First-principles data

Crystal & Space group & Case & Theory & Remark & Principal ¹⁴N hyperfine value (smallest in size) [MHz] & Principal ¹⁴N hyperfine value (middle in size) [MHz] & Principal ¹⁴N hyperfine value (largest in size) [MHz] & Core-polarization part of the isotropic ¹⁴N hyperfine coupling [MHz] \\
\hline
2H-AlN & - & Be(Al)-Zn(Al) complex, charge +1, spin 3/2, about Cs symmetry, nucleus: N with 3 Al at 1.90 to 1.93 Å and 1 Zn at 2.11 Å, 5.29 Å from the atom with the most spin & hybrid DFT (HSE06) & a lower, rearranged state exists; a state with opposed spins is lower; the ground state is unsure & -3.70 & -4.24 & 22.3 & -8.98 \\
BN & F-43m & Mg on B's site next to interstitial H, charge +1, spin 1/2, about Cs symmetry, nucleus: N with 4 B at 1.55 to 1.57 Å, 2.36 Å from the atom with the most spin, mean of 2 alike & hybrid DFT (HSE06) & probably depends on the cell's size & -0.29 & -0.34 & 11.6 & -3.90 \\
hexagonal GaN & - & Al(Ga)-Mg(Ga) complex, charge 0, spin 1/2, about C1 symmetry, nucleus: N with 3 Ga at 1.90 to 1.91 Å and 1 Mg at 2.04 Å, 3.34 Å from the atom with the most spin & hybrid DFT (HSE06) & may not be the lowest state of this charge; not fully relaxed; the cell is far too small for this state & -1.02 & -1.03 & 4.04 & -1.69 \\